DFT results

When a C dangling bond (backed by three Si, a C adatom over a second-layer C) with added H (charge +2; 0.5 Å into the amorphous SiO2 from the interface at the Si face (0001) of 4H-SiC; nearest its centre are C at 0.5 Å, H at 0.5 Å and C at 2.0 Å) in a stack of SiO2/4H-SiC (polar faces, model 2) is calculated with PBEsol on HSE06 geometries (remark: atoms' shifts narrowly missed their lab check; one small model of the interface; the defect has rebonded away from its first site), the change in initial-state O 1s binding energy caused by the defect at one atom 3.4 Å from its centre is 0.55 eV, the defect-induced chemical shift of the oxygen 1s binding energy (initial state, one atom, lower-valued of 2 environments at 3.5 Å from the defect centre) is 0.44 eV, the defect-induced O 1s core-level binding energy shift (initial-state approximation, single atom at 3.5 Å from the defect centre, higher-valued of 2 groups there) is 0.69 eV, the change in initial-state C 1s binding energy caused by the defect at one atom 3.5 Å from its centre is 1.06 eV, the mean defect-induced chemical shift of the carbon 1s binding energy (initial state, 2 atoms, lower-valued of 2 environments at 3.6 Å from the defect centre) is 0.78 eV and the defect-induced C 1s core-level binding energy shift (initial-state approximation, single atom at 3.6 Å from the defect centre, higher-valued of 2 groups there) is 1.05 eV.